First-principles data

## a Σ13(510) grain boundary in Cu, second form, with C in hole 1 and C for its roomy atom
PET-MAD (a learned potential) results
energy of segregation per defect: -0.391 eV
interfacial energy of the grain boundary: 0.653 J/m2
volume expansion per unit boundary area: 0.626 Å

## interfacial Si hop via Si⁰-Si³⁺-O in Si(001)/SiO₂ (model A, entry #5, 2.33 Å Si-Si bond, 131° Si-O-Si angle)
PET-MAD (a learned potential) results
formation energy referenced to the atom in crystalline Si: 3.60 eV
hop reaction energy (EFS − EIS): 1.04 eV

## O/Ir(111) (ε = -5%)
r2SCAN (VASP, free layers: 2, k points: 12, layers: 4, spin orbit: False) results
O chemisorption energy at 1/4 ML: -1.41 eV
adsorption energy of oxygen on increasing the coverage from 1/4 to 1/2 ML: -1.07 eV
ΔWF at 1/4 ML coverage: 0.39 eV
surface-normal vibrational wavenumber of O at 1/4 ML: 546 cm^-1

## As-on-Si defect in atomic layer 4 (site 4, next to 4 Si atoms) of the Si/amorphous Ti₀.₅₀Si₀.₅₀ junction, sample 14
r2SCAN (our DFT code, unrelaxed) results
E_seg relative to the bulk: -0.188 eV
change in electron barrier height (ΔΦB,n): -0.528 eV